Computed values

At the HSE level, Ag2Ga2SeTe3 [No. 5] shows a theoretical widest gap in the density of states around EF of 1.224 eV and a theoretical energy of the lowest unoccupied state relative to the highest occupied state of 1.224 eV.
According to r²SCAN, Bi substituting for Cd in chalcopyrite CdSnP2 [I-42d] (1 in 8) has an a-axis lattice constant of 6.005 Å, a c of 11.64 Å, an average distance from the dopant site to its 4 nearest neighbors of 2.776 Å and an atomic volume change ΔΩ/Ω0 of 2.811 %.
According to r²SCAN, a neutral S interstitial (S(i)) in Sc3SiS2 [No. 71] (30-atom cell) has a maximum atomic displacement in the host lattice of 0.291 Å.
According to PET-MAD-S 1.6+D3(BJ) (machine-learned potential), an isolated sheet of PoSbBr [No. 156] (4 layers) has an energy of cleavage of 0.50 J m-2.
At the r2SCAN+rVV10 level, a Pb-on-Cd substitution (PbCd) in Cu2CdSnTe4 [No. 121] (1 in 4) shows a total spin moment ms of the cell of 0.000 μB and a maximum local spin moment of 0.000 μB.
According to GGA-PBEsol, a neutral Se-on-Te antisite in Rb2TeSe2 [Cc] (30-atom cell) has a theoretical widest gap in the density of states around EF of 0.687 eV and a theoretical energy of the lowest unoccupied state relative to the highest occupied state of 0.687 eV.
According to HSE, the (110) surface of Hf5Mn4Ga [P4/mmm] (6.7 Å film) has a WF of 4.32 eV.
At the MVS level, As substituting for O in a sheet of OsTlOCl4 (1 in 4) shows a WF of 6.75 eV.
At the GGA-PBEsol level, a Bi-on-Ga substitution (BiGa) in wolframite-type GaTaO4 (1 in 4) shows a substitution energy of 2.63 eV.
At the GGA-PBEsol level, the (11-20) facet of BaCu2In [No. 166] (6.7 Å film) shows a surface energy γ of 0.87 J m-2.
At the optB88-vdW level, a Zr-on-Cu substitution (ZrCu) in La2Cu2O5 [No. 55] (1 in 8) (remark: doubtful: it includes the strain energy of another functional's geometry) shows a substitution energy of -6.42 eV.
According to r2SCAN+D3(BJ)-ATM, the (11-20) facet of Ti4GaC2Se [No. 187] (4.7 Å film) has a surface energy γ of 2.42 J m-2.
According to GGA-PBEsol, a neutral Se-on-Au antisite (6-fold site) in ScAuOSe [P21] (32-atom cell, from the pure elements) (remark: doubtful: the cell, or its vacuum, may be too small for this result) has an E_f of 0.18 eV.
According to PBEsol+SOC, the (110) facet of PuTe [No. 225] (4.3 Å film) has a surface energy γ of 0.85 J m-2.
At the GGA-PBEsol level, K2Ag2GeSe4 [No. 70] shows an E_f of -0.60 eV/atom.
According to OFR2, the (001) surface of LaRhSn2 [Cmcm] (9.2 Å film) has a N(E) within ~0.2 eV of EF of 0.719 states/eV per atom.
At the GGA-PBEsol level, the (110) facet of Ca3Ag2Zn [No. 123] (10.2 Å film) shows a N(E) within ~0.2 eV of EF of 0.819 states/eV per atom.
At the HSE06+D3(BJ) level, an isolated sheet of Hf4VS8Se2 [No. 8] (2 layers) shows a theoretical bandgap of 0.85 eV.
According to HSE12s, AgTaN2 [No. 122] has an orientationally averaged effective hole mass (harmonic average) of 0.849 m_e.
According to HSE, the (11-20) surface of Mo2AlC [R3m] (6.0 Å film) (remark: doubtful: it includes the strain energy of another functional's geometry) has a surface energy γ of 2.72 J m-2.
At the SG4 level, the (100) surface of In5P2AsSb2 [Imm2] (4.4 Å film) shows an ionization energy of 4.99 eV.
At the SOGGA level, the (110) surface of Fe4Co3PtNi2 [P4mm] (8.0 Å film) shows a WF of 4.95 eV.
At the MVS level, LaCu2P2 [No. 139] shows a N(E) within ~0.2 eV of EF of 0.327 states/eV per atom.
At the HSE level, Li4IrO4 [No. 87] (remark: not the ground state; doubtful: two programs disagree under PBEsol) shows a net magnetic moment μ of 0.33 μ_B/atom.